DFT results

rev-vdW-DF2 run on BC(a) → B(a) + C(a) bond-breaking step on the Ir(211) slab finished: B-C distance in the transition state (breaking bond) = 2.50 Å, magnitude of the transition state's imaginary frequency (rigid slab) = 169 cm-1, net Bader charge on the adsorbate in the transition state = -0.02 e, zero-point correction to the forward barrier = -0.03 eV
rev-vdW-DF2 run on BC* dissociation into B* and C* on the Al-terminated Al3Ti(110) surface (remark: the saddle has no imaginary mode on a rigid slab; the surface itself rearranges) finished: B-C distance in the transition state (breaking bond) = 3.04 Å, net Bader charge on the adsorbate in the transition state = -4.31 e, zero-point correction to the forward barrier = -0.03 eV